r2SCAN+rVV10 run on Rb₂AgHgBr₅ in Cmc2₁, #36 finished: NN Ag–Br separation = 2.65 angstrom, NN Hg–Br separation = 2.66 angstrom, NN Rb–Br separation = 3.33 angstrom
r2SCAN run on CoCuZnGa in P4mm, #99 finished: Ga 4s electron count per atom (filled states) = 1.2, gallium 4s band centre (filled states only, Fermi level at zero) = -7.67 eV, Ga 4p electron count per atom (filled states) = 2.7, gallium 4p band centre (filled states only, Fermi level at zero) = -4.52 eV
r2SCAN+rVV10 run on Rb₅PSe₄F₂ in Amm2, #38 finished: hole effective mass along b = 2.1 m_0, c-axis hole effective mass = 6.8 m_0
r2SCAN run on VMnAlC in P3̄m1, #164 finished: plasma energy = 3.39 eV, root mean square (RMS) electron velocity on the Fermi surface = 3.35 ×10⁵ m/s, bulk resistivity × electron mean free path = 16.1 ×10⁻¹⁶ Ω m², minimum plasma energy ħω_p = 2.04 eV, plasma frequency along the direction where it is highest = 3.89 eV, ρ_0λ along the best axis = 12.6 ×10⁻¹⁶ Ω m²
r2SCAN run on Na₂Pd(NO₂)₄ in Pna2₁, #33 finished: G = 12.1 GPa, E = 31.5 GPa, Poisson's ratio σ = 0.30, ρ_calc = 2.85 g/cm^3, inverse volume compressibility = 25.5 GPa, universal elastic anisotropy index = 0.55
r2SCAN run on Ir₃Ge₄ in Pnma, #62 finished: density of states at the Fermi level = 0.12 per eV per atom
r2SCAN+rVV10 run on C₇H₆HgI₂N₂ in P2₁/c, #14 finished: elastic constant C11 = 19.6 GPa, elastic constant C12 = 10.7 GPa, elastic constant C13 = 5.2 GPa, elastic constant C22 = 15.9 GPa, elastic constant C23 = 8.0 GPa, elastic constant C33 = 27.0 GPa
r2SCAN run on Bi₂CuO₄ in I4cm, #108 finished: Cu spin moment magnitude (with SOC) = 0.59 μ_B
r2SCAN run on RbOsF6 in R-3m finished: formation energy = -2.4 eV/atom
r2SCAN run on Mg₅Zn₆Al in Immm, #71 finished: partial DOS of Zn 3d states at E_F per eV and Zn atom = 0.006, partial DOS of Al 3p states at E_F per eV and Al atom = 0.30
r2SCAN run on Hf₅Ir₃ in P6₁22, #178 finished: Hf 5d electron count per atom (filled states) = 3.0, hafnium 5d band centre (filled states only, Fermi level at zero) = -2.61 eV, Ir 5d electron count per atom (filled states) = 7.9, iridium 5d band centre (filled states only, Fermi level at zero) = -3.40 eV
r2SCAN run on Ba₂In₂Sn in C2/m, #12 finished: elastic constant C44 = 31.4 GPa, elastic constant C55 = 20.9 GPa, elastic constant C66 = 14.9 GPa, elastic constant C15 = -4.3 GPa, elastic constant C25 = 0.5 GPa, elastic constant C35 = -6.0 GPa
r2SCAN run on EuAgP in P63/mmc finished: partial DOS of Eu 5d states at E_F per eV and Eu atom = 0.17, partial DOS of Eu 4f states at E_F per eV and Eu atom = 0.13, partial DOS of Ag 4d states at E_F per eV and Ag atom = 0.015, partial DOS of P 3p states at E_F per eV and P atom = 0.041
r2SCAN+rVV10 run on C₂₄H₂₂Cu₂I₂N₄ in P1̄, #2 finished: I quadrupolar coupling magnitude = 591 MHz, maximum iodine nuclear quadrupole resonance (NQR) frequency = 177 MHz
r2SCAN run on Ag₃Zn₄ in P6₃/m, #176 finished: density of states at the Fermi level = 0.26 per eV per atom
r2SCAN run on Ca₂Pd₅Zn₄ in Fmmm, #69 finished: R(450 nm) = 54 %, R(550 nm) = 60 %, R(633 nm) = 60 %, R(650 nm) = 60 %